At the transition-state theory on r²SCAN+rVV10 level, the reaction Ru(cymene)(chd·H)* + H2 → RuH(cymene)(chd·H)* + H* (with that H on an atom that held the fragment) on amorphous HfO2 with 6.7 OH per nm², carrying the product of O-H* + Ru(cymene)(chd) → O-Ru(cymene)(chd·H)* (1.19 nm² cell, gas at 10 Pa) (remark: not checked against measurements; a lower path may exist; one patch of a glass that a learned potential made; with estimated vibrations) shows a log10 of the pre-exponential factor for the reaction from the adsorbed state in s⁻¹ at 250 °C of 12.6 and a log10 of the rate constant from the adsorbed state in s⁻¹ at 250 °C of -2.2.